Calculated properties

Within LDA, Ti4Ta4CrMo in P-1 (-3.6% biaxial strain in the (001) plane) is found to have a theoretical band gap of 0.00 eV.